First-principles data

compound, space group, case, method, result
In6P2As3Sb, P3m1, biaxially strained by +2% in the (0001) plane, DFT-PBEsol, DOS within ~0.4 eV of EF 0.470 states/eV per atom; strain energy per atom 5.798 meV per atom; mean biaxial stress (tension positive) 1.792 GPa
PtNi3Si4, Cmc2_1, -, WC, DOS within ~0.4 eV of EF 0.285 states/eV per atom
RuIr3Si8, Cmmm, -, PBE+rVV10L, DOS within ~0.4 eV of EF 0.431 states/eV per atom
ordered MoS0.8Se1.2, P-3m1, at the lattice parameters of Sn5S4Se6, rev-vdW-DF2, DOS within ~0.4 eV of EF 1.270 states/eV per atom; spin polarization around the Fermi energy 1.99 %; max. atomic spin moment ms 0.379 Bohr magnetons